DFT results

formula, space group, functional, remark, enthalpy of formation [eV atom⁻¹]
hexagonal intermetallic BaPb₅, P6/mmm, r2SCAN+rVV10, doubtful: it includes the strain energy of another functional's geometry, -0.3
tetragonal intermetallic Pd₂Cu₃, I4/mmm, r2SCAN, -, -0.1
LuBiO3, R3c, PBEsol+D3(BJ), -, -2.6
monoclinic AuAgS₄ (gold silver sulfide), P2/c, LDA, doubtful: it includes the strain energy of another functional's geometry, -0.1
tetragonal Ba₂IrO₄ (barium iridium oxide), I4/mmm, r2SCAN+D3(BJ), -, -2.2
rhombohedral intermetallic CoNiAl₅, R3m, PET-OMat-S (machine-learned potential), -, -0.2
In5AlP3Sb3, Amm2, BEEF-vdW, -, 0.1
orthorhombic intermetallic FePt₂Pd, Pmmm, PET-OMat-S (machine-learned potential), -, -0.2
monoclinic W₂GePt₃, Cm, LDA, doubtful: it includes the strain energy of another functional's geometry, -0.1
trigonal Nb₂W₃S₂Se₈, P3m1, r2SCAN+rVV10, -, -0.6
Hf5Tl2N3, R-3m, r2SCAN, -, -1.2
IrMn2Al3, P4/mmm, SevenNet-0 (machine-learned potential), -, -0.5